## InAlO3 [R-3c, rhombohedral]
PBEsol results
remark: doubtful: it includes the strain energy of another functional's geometry
formation energy: -2.33 eV/atom

## In2CaSe4 [Aem2, orthorhombic]
PBE results
remark: doubtful: it includes the strain energy of another functional's geometry
formation energy: -0.86 eV/atom

## Zr3SnS8, sheet
r2SCAN results
formation energy: -1.43 eV/atom

## WAs2 (tungsten diarsenide) [C2/m, monoclinic]
PBEsol results
remark: doubtful: it includes the strain energy of another functional's geometry
formation energy: -0.06 eV/atom

## ordered Ta0.5Nb0.5Co3 [P-6m2, hexagonal]
MACE-MPA-0 (machine-learned potential) results
formation energy: -0.19 eV/atom

## ordered In1.5Al0.5O3 [R-3, rhombohedral], R3 ordering, 12% unlike pairs
SevenNet-0 (machine-learned potential) results
formation energy: -1.89 eV/atom

## ordered Ba0.5Sr0.5BiSb [Cm, monoclinic]
r2SCAN+D3(BJ) results
remark: doubtful: it includes the strain energy of another functional's geometry
formation energy: -0.67 eV/atom

## NbMo3C3Si [Immm, orthorhombic]
PBE results
formation energy: 0.28 eV/atom

## MAX-phase V2CGe
r2SCAN results
formation energy: -0.57 eV/atom

## W2VCN2 [P3m1, trigonal]
rSCAN results
remark: doubtful: it includes the strain energy of another functional's geometry
formation energy: -0.59 eV/atom

## InCuRbN2 [P-4m2, tetragonal]
LDA results
formation energy: 0.29 eV/atom

## CrRuCN [P-6m2, hexagonal]
PET-OMat-S (machine-learned potential) results
formation energy: 0.19 eV/atom

## ZnCdMgS3 [P3m1, trigonal]
LDA results
remark: doubtful: it includes the strain energy of another functional's geometry
formation energy: -0.98 eV/atom

## ordered CuSnAs0.25P0.75 [P-43m, cubic]
MACE-MPA-0 (machine-learned potential) results
formation energy: 0.30 eV/atom

## NbFeSe4 [P-6m2, hexagonal]
rev-vdW-DF2 results
formation energy: -0.55 eV/atom

## rutile chromium dioxide
PBEsol results
formation energy: -2.00 eV/atom
lab value: formation enthalpy = -588.66 kJ/mol, or -2.0337 eV/atom (298 K)